Compound & Space group & Theory & Result \\
\hline
Au1 Cl1 Cu1 I1 & Pmm2 & PBE+D3(BJ) & crystal density 6.758 g/cm^3; mean NN distance 2.488 Å; a-axis length 4.179 Å; b-axis lattice constant 4.222 Å; length of lattice vector c 5.889 Å; mean distance d$_{avg}$ of the 2 nearest atoms from the Cu site 2.360 Å \\
Rb2WO4 & Fd-3m & PBE & crystal density 4.838 g/cm^3; mean NN distance 2.118 Å; a-axis length 10.48 Å; mean distance d$_{avg}$ of the 6 nearest atoms from the Rb site 2.915 Å \\
Hg3 Na1 O2 & Pmma & PBE+D3(BJ) & crystal density 9.254 g/cm^3; mean NN distance 2.202 Å; a-axis length 6.670 Å; mean distance d$_{avg}$ of the 2 nearest atoms from the Na site 2.269 Å \\
Br1 Hg2 P1 & R3m & PBE+D3(BJ) & crystal density 7.132 g/cm^3; mean NN distance 2.578 Å; a-axis length 4.333 Å; length of lattice vector c 22.00 Å; mean distance d$_{avg}$ of the 4 nearest atoms from the Br site 2.987 Å \\